Simulation summary

Q: What does DFT-LDA give for Ti-substituted HfO₂ (monoclinic, P21/c) with a Ti cation fraction of 18.8% (zero pressure, one Hf₂₆Ti₆O₆₄ SQS) (remark: not checked against measurements)?
A: The shortest edge length of the pseudo-cubic unit cell is 4.994 Å, the intermediate pseudocubic lattice constant is 5.089 Å and the longest cell edge in the pseudocubic setting is 5.180 Å.

Task: estimate the r2SCAN meta-GGA result for polar orthorhombic (Pca21) Hf0.5Zr0.5O2 with Al on 6.25% of the cation sites and compensating vacancies on 1.56% of the O sites (clamped to the polar phase's (111) plane at +3% biaxial strain, in its own lowest orientation, one quasi-random Hf15Zr15Al2O63 cell) (remark: not checked against measurements; the best-oriented polar phase is strongly distorted).
Answer: shortest edge length of the pseudo-cubic unit cell 5.093 Å, intermediate pseudocubic lattice constant 5.137 Å and longest cell edge in the pseudocubic setting 5.263 Å

Task: estimate the DFT-LDA result for tetragonal (P42/nmc) HfO2 with Cr on 12.5% of the cation sites and compensating vacancies on 3.12% of the O sites (stress-free, one quasi-random Hf28Cr4O62 cell) (remark: not checked against measurements; the tetragonal cell is distorted, and is tetragonal only on average).
Answer: shortest edge length of the pseudo-cubic unit cell 4.976 Å, intermediate pseudocubic lattice constant 5.016 Å and longest cell edge in the pseudocubic setting 5.057 Å

Q: What does DFT (PBEsol) give for Al,Ge-codoped m-Hf₀.₅Zr₀.₅O₂ (P21/c), 6.25% Al and 3.12% Ge per cation site, compensating V_O on 1.56% of O sites (zero pressure, one Zr₁₅Hf₁₄Al₂GeO₆₃ SQS) (remark: not checked against measurements)?
A: The shortest edge length of the pseudo-cubic unit cell is 5.082 Å, the intermediate pseudocubic lattice constant is 5.140 Å and the longest cell edge in the pseudocubic setting is 5.295 Å.

Task: estimate the r2SCAN meta-GGA result for tetragonal (P42/nmc) ZrO₂ doped with 6.25 at.% Si (cation basis) (in-plane lattice fixed to the polar phase's (111) plane at 0% biaxial strain, most stable orientation of this phase, one Zr₃₀Si₂O₆₄ special quasirandom structure) (remark: not checked against measurements).
Answer: shortest edge length of the pseudo-cubic unit cell 5.075 Å, intermediate pseudocubic lattice constant 5.084 Å and longest cell edge in the pseudocubic setting 5.268 Å

Task: estimate the r2SCAN+rVV10 result for antipolar orthorhombic Pbca ZrO₂ with a zinc cation fraction of 3.12% and a compensating oxygen-vacancy concentration of 1.56% of O sites (zero pressure, one Zr₃₁ZnO₆₃ SQS) (remark: not checked against measurements).
Answer: shortest edge length of the pseudo-cubic unit cell 5.029 Å, intermediate pseudocubic lattice constant 5.095 Å and longest cell edge in the pseudocubic setting 5.252 Å

Q: What does DFT-LDA give for La-doped tetragonal (P42/nmc) Hf₀.₅Zr₀.₅O₂ with La on 6.25% of cation sites and compensating vacancies on 1.56% of O sites (zero pressure, one Hf₁₅Zr₁₅La₂O₆₃ SQS) (remark: not checked against measurements; the tetragonal cell is distorted, and is tetragonal only on average)?
A: The shortest edge length of the pseudo-cubic unit cell is 5.065 Å, the intermediate pseudocubic lattice constant is 5.069 Å and the longest cell edge in the pseudocubic setting is 5.126 Å.

Task: estimate the DFT (PBEsol) result for monoclinic (P21/c) HfO2 with Be on 3.12% of the cation sites and compensating vacancies on 1.56% of the O sites (clamped to the polar phase's (001) plane at -2% biaxial strain, in its own lowest orientation, one quasi-random Hf31BeO63 cell) (remark: not checked against measurements).
Answer: shortest edge length of the pseudo-cubic unit cell 4.932 Å, intermediate pseudocubic lattice constant 5.125 Å and longest cell edge in the pseudocubic setting 5.335 Å

Q: What does DFT (PBEsol) give for ZrO₂ with the monoclinic P21/c structure, Sr acceptors on 6.25% of the cation sublattice, O-site vacancies (3.12%) providing charge compensation (zero pressure, one Zr₃₀Sr₂O₆₂ SQS) (remark: not checked against measurements)?
A: The shortest edge length of the pseudo-cubic unit cell is 5.159 Å, the intermediate pseudocubic lattice constant is 5.218 Å and the longest cell edge in the pseudocubic setting is 5.330 Å.

Task: estimate the DFT (PBEsol) result for Ce:HfO₂ in the monoclinic P21/c structure at 6.25% cation substitution, the dopants filling consecutive adjacent cation planes normal to the polar phase's c axis (σ = 0, Hf₃₀Ce₂O₆₄ supercell).
Answer: shortest edge length of the pseudo-cubic unit cell 5.125 Å, intermediate pseudocubic lattice constant 5.199 Å and longest cell edge in the pseudocubic setting 5.298 Å

Task: estimate the r2SCAN+rVV10 result for Lu-doped tetragonal (P42/nmc) Hf₀.₅Zr₀.₅O₂ with Lu on 6.25% of cation sites and compensating vacancies on 1.56% of O sites (zero pressure, one Hf₁₅Zr₁₅Lu₂O₆₃ SQS) (remark: not checked against measurements).
Answer: shortest edge length of the pseudo-cubic unit cell 5.075 Å, intermediate pseudocubic lattice constant 5.080 Å and longest cell edge in the pseudocubic setting 5.163 Å

Task: estimate the r2SCAN meta-GGA result for Y-doped tetragonal (P42/nmc) Hf₀.₅Zr₀.₅O₂ with Y on 12.5% of cation sites and compensating vacancies on 3.12% of O sites (zero pressure, one Hf₁₄Zr₁₄Y₄O₆₂ SQS).
Answer: shortest edge length of the pseudo-cubic unit cell 5.121 Å, intermediate pseudocubic lattice constant 5.124 Å and longest cell edge in the pseudocubic setting 5.173 Å

Q: What does DFT (PBEsol) give for Be-doped tetragonal (P42/nmc) ZrO₂ with Be on 3.12% of cation sites and compensating vacancies on 1.56% of O sites (in-plane lattice fixed to the polar phase's (111) plane at -2% biaxial strain, most stable orientation of this phase, one Zr₃₁BeO₆₃ special quasirandom structure) (remark: not checked against measurements)?
A: The shortest edge length of the pseudo-cubic unit cell is 5.057 Å, the intermediate pseudocubic lattice constant is 5.058 Å and the longest cell edge in the pseudocubic setting is 5.186 Å.

Task: estimate the r2SCAN meta-GGA result for tetragonal (P42/nmc) HfO2 with V on 6.25% of the cation sites and N on 3.12% of the anion sites (stress-free, one quasi-random Hf30V2O62N2 cell) (remark: not checked against measurements).
Answer: shortest edge length of the pseudo-cubic unit cell 5.055 Å, intermediate pseudocubic lattice constant 5.056 Å and longest cell edge in the pseudocubic setting 5.214 Å

Q: What does r2SCAN+rVV10 give for monoclinic (P21/c) Hf0.5Zr0.5O2 with Al on 6.25% of the cation sites and Ta on 6.25% of the cation sites (clamped to the polar phase's (001) plane at -2% biaxial strain, in its own lowest orientation, one quasi-random Hf14Zr14Al2Ta2O64 cell) (remark: not checked against measurements)?
A: The shortest edge length of the pseudo-cubic unit cell is 4.898 Å, the intermediate pseudocubic lattice constant is 5.147 Å and the longest cell edge in the pseudocubic setting is 5.324 Å.

Q: What does r2SCAN meta-GGA give for cerium-doped ZrO₂, antipolar orthorhombic phase (Pbca), dopant concentration 18.8% of cation sites (zero pressure, one Zr₂₆Ce₆O₆₄ SQS)?
A: The shortest edge length of the pseudo-cubic unit cell is 5.139 Å, the intermediate pseudocubic lattice constant is 5.177 Å and the longest cell edge in the pseudocubic setting is 5.318 Å.